{"compound": "trigonal CdHgZn2S4", "space_group": "P3m1", "system": "(11-20) surface plane, 3.9-Å-thick slab", "method": "r²SCAN", "electron affinity [eV]": 3.56}
{"compound": "trigonal InGaNAs", "space_group": "P3m1", "system": "(11-20) surface plane, 3.8-Å-thick slab", "method": "PBEsol", "electron affinity [eV]": 3.59}
{"compound": "monoclinic HfZrSe4", "space_group": "P2_1/m", "system": "(010) surface plane, 7.9-Å-thick slab", "method": "PBEsol", "electron affinity [eV]": 4.34}
{"compound": "Sb2Te3", "space_group": "R-3m", "system": "sheet, 2 layers", "method": "HSE06", "electron affinity [eV]": 4.24}
{"compound": "wurtzite zinc telluride", "space_group": "P6_3mc", "system": "(10-10) surface plane, 7.4-Å-thick slab", "method": "PBE0@PBE", "electron affinity [eV]": 2.72, "expt.": "ZnTe (F-43m): electron affinity 3.5 eV (300 K)"}
{"compound": "SiO2", "space_group": "C2221", "system": "(110) surface, 4.4 Å film", "method": "LDA", "electron affinity [eV]": 3.11, "expt.": "SiO2 (amorphous): electron affinity 0.9 eV (298 K)"}
{"compound": "Ge2SSe", "space_group": "P21/m", "system": "sheet, 1 layer", "method": "HSE06@PBE", "electron affinity [eV]": 3.10}
{"compound": "Janus SnSSe", "system": "2D sheet, layer count 1", "method": "PBE+D3(BJ)", "remark": "doubtful", "electron affinity [eV]": 5.05}
{"compound": "monoclinic magnesium metasilicate (MgSiO3)", "space_group": "C2/m", "system": "(100) surface plane, 12.6-Å-thick slab", "method": "LAK", "electron affinity [eV]": 2.82}
{"compound": "trigonal MgZnSSe", "space_group": "P3m1", "system": "(11-20) surface plane, 6.0-Å-thick slab", "method": "PBE0@PBE", "electron affinity [eV]": 2.70}
{"compound": "orthorhombic Ga2AlAs3", "space_group": "Imm2", "system": "(010) surface plane, 12.1-Å-thick slab", "method": "LDA", "electron affinity [eV]": 4.31}
{"compound": "rhombohedral HgCdSTe", "space_group": "R3m", "system": "(11-20) surface plane, 8.7-Å-thick slab", "method": "PBEsol", "electron affinity [eV]": 4.24}
{"compound": "rhombohedral In2NSb", "space_group": "R3m", "system": "(11-20) surface plane, 3.9-Å-thick slab", "method": "RPBE", "electron affinity [eV]": 3.51}
{"compound": "rhombohedral SnBiSbTe4", "space_group": "R3m", "system": "2D sheet, layer count 2", "method": "LDA", "electron affinity [eV]": 4.62}
{"compound": "orthorhombic SnHfS3", "space_group": "Pnma", "system": "(010) surface plane, 7.4-Å-thick slab", "method": "HSE06", "electron affinity [eV]": 4.12}
{"compound": "monoclinic Ga6TeSe3S2", "space_group": "Cm", "system": "2D sheet, layer count 2", "method": "HSE06@PBE", "remark": "doubtful", "electron affinity [eV]": 3.99}
{"compound": "ScInN2", "space_group": "C2/m", "system": "(010) surface, 6.5 Å film", "method": "PBEsol", "electron affinity [eV]": 4.10}
{"compound": "Mg5S3Te2", "space_group": "I-4m2", "system": "(100) surface, 4.3 Å film", "method": "HSE06", "electron affinity [eV]": 2.79}
{"compound": "rhombohedral GeSb2S2Te2", "space_group": "R3m", "system": "2D sheet, layer count 1", "method": "r²SCAN+rVV10", "remark": "doubtful", "electron affinity [eV]": 5.25}
{"compound": "gamma-CuBr", "space_group": "F-43m", "system": "(110) surface, 4.0 Å film", "method": "PBEsol", "electron affinity [eV]": 3.23}
{"compound": "trigonal CdZnSe2", "space_group": "P3m1", "system": "(11-20) surface plane, 6.2-Å-thick slab", "method": "PW91", "electron affinity [eV]": 3.90}
{"compound": "rock-salt NaCl", "space_group": "Fm-3m", "system": "(110) surface, 14.1 Å film", "method": "PBE+rVV10L", "electron affinity [eV]": 2.05, "expt.": "NaCl (Fm-3m): electron affinity 0.5 eV"}
{"compound": "monoclinic CdSn2O3", "space_group": "C2/m", "system": "(100) surface plane, 9.1-Å-thick slab", "method": "vdW-DF-C09", "electron affinity [eV]": 2.93}
{"compound": "orthorhombic MgZn2O3", "space_group": "Cmc2_1", "system": "(110) surface plane, 9.7-Å-thick slab", "method": "PBEsol", "electron affinity [eV]": 3.96}